First-principles data

crystal	space group	system	method	result
Hf3VC4	I4/mmm	-	r2SCAN+SOC	density of states within about 0.2 eV of the Fermi level 0.334 states/eV per atom
platinum (Pt)	R-3m	-	rSCAN	density of states within about 0.2 eV of the Fermi level 1.724 states/eV per atom; mean Fermi velocity 3.743 10⁵ m/s
epsilon-dititanium nitride	P42/mnm	under uniaxial strain of +0.75% in the [110] direction	BLYP	density of states within about 0.2 eV of the Fermi level 0.506 states/eV per atom
Ti5Mo	P-3m1	-	GGA-PBEsol	density of states within about 0.2 eV of the Fermi level 1.816 states/eV per atom; Drude plasma energy (mean over directions) 4.208 eV; Drude plasma energy (in the basal plane) 4.233 eV; Drude plasma energy (along c) 4.157 eV; resistivity times mean free path, ρλ (mean over directions) 7.435 10⁻¹⁶ Ω m²; resistivity times mean free path, ρλ (in the basal plane) 7.177 10⁻¹⁶ Ω m²